Calculated properties

Q: What does G0W0 from r2SCAN (with r2SCAN's spin-orbit coupling added) give for HgGa4As4S [I-4]?
A: The calculated Eg^dir (G0W0+SOC) is 0.91 eV and the calculated Eg,dir − Eg (G0W0+SOC) is 0.00 eV.

Task: estimate the G0W0 from r2SCAN (with r2SCAN's spin-orbit coupling added) result for lanthanum lutetium sulfide (LaLu₃S₆) [#11].
Answer: calculated Eg^dir (G0W0+SOC) 2.23 eV and calculated Eg,dir − Eg (G0W0+SOC) 0.00 eV

Task: estimate the G0W0 from r2SCAN (with r2SCAN's spin-orbit coupling added) result for silver zinc indium telluride (AgZn₂InTe₄) [#121].
Answer: calculated Eg^dir (G0W0+SOC) 1.40 eV and calculated Eg,dir − Eg (G0W0+SOC) 0.00 eV

Task: estimate the G0W0 from r2SCAN (with r2SCAN's spin-orbit coupling added) result for Mg2Cd3TeS4 [I-4m2].
Answer: calculated Eg^dir (G0W0+SOC) 2.14 eV and calculated Eg,dir − Eg (G0W0+SOC) 0.00 eV

Task: estimate the G0W0 from r2SCAN (with r2SCAN's spin-orbit coupling added) result for In₂GeS [#122].
Answer: calculated Eg^dir (G0W0+SOC) 0.49 eV and calculated Eg,dir − Eg (G0W0+SOC) 0.00 eV

Task: estimate the G0W0 from r2SCAN (with r2SCAN's spin-orbit coupling added) result for β-MgMoO4 [C2/m].
Answer: calculated Eg^dir (G0W0+SOC) 6.80 eV and calculated Eg,dir − Eg (G0W0+SOC) 0.05 eV

Q: What does G0W0 from r2SCAN give for CaScO(BO₃) [#62]?
A: The calculated Eg^dir (G0W0+SOC) is 7.44 eV and the calculated Eg,dir − Eg (G0W0+SOC) is 0.00 eV.

Q: What does G0W0 from r2SCAN (with r2SCAN's spin-orbit coupling added) give for gallium aluminum phosphide (Ga₃AlP₄) [#121]?
A: The calculated Eg^dir (G0W0+SOC) is 2.47 eV and the calculated Eg,dir − Eg (G0W0+SOC) is 0.02 eV.

Q: What does G0W0 from r2SCAN (with r2SCAN's spin-orbit coupling added) give for Ag2HgGeSe3S [Cm]?
A: The calculated Eg^dir (G0W0+SOC) is 0.73 eV and the calculated Eg,dir − Eg (G0W0+SOC) is 0.00 eV.

Task: estimate the G0W0 from r2SCAN (with r2SCAN's spin-orbit coupling added) result for skutterudite Sn3Ir2S3 [R-3].
Answer: calculated Eg^dir (G0W0+SOC) 1.41 eV and calculated Eg,dir − Eg (G0W0+SOC) 0.09 eV

Task: estimate the G0W0 from r2SCAN (with r2SCAN's spin-orbit coupling added) result for magnesium mercury cadmium sulfide (Mg₂HgCdS₄) [#121].
Answer: calculated Eg^dir (G0W0+SOC) 3.06 eV and calculated Eg,dir − Eg (G0W0+SOC) 0.00 eV

Q: What does G0W0 from r2SCAN (with r2SCAN's spin-orbit coupling added) give for Sc₂SeS₂ [#71]?
A: The calculated Eg^dir (G0W0+SOC) is 3.03 eV and the calculated Eg,dir − Eg (G0W0+SOC) is 0.49 eV.

Q: What does G0W0 from r2SCAN (with r2SCAN's spin-orbit coupling added) give for lutetium scandium oxide (LuScO₃) [#185]?
A: The calculated Eg^dir (G0W0+SOC) is 5.48 eV and the calculated Eg,dir − Eg (G0W0+SOC) is 0.00 eV.

Task: estimate the G0W0 from r2SCAN result for Al₂Si₂O₇ [#15].
Answer: calculated Eg^dir (G0W0+SOC) 8.85 eV and calculated Eg,dir − Eg (G0W0+SOC) 0.00 eV